We ran r²SCAN+rVV10 on monoclinic P21/c HfO₂ with 12.5% cation-site Fe doping and 3.12% of O sites vacant for charge compensation (stress-free, one quasi-random Hf28Fe4O62 cell) and found that its effective coordination number of Fe is 5.1, its mean bond length of Fe is 1.995 Å, its effective coordination number of Hf is 6.5, its mean bond length of Hf is 2.116 Å, its effective coordination number of O is 3.3 and its mean bond length of O is 2.103 Å.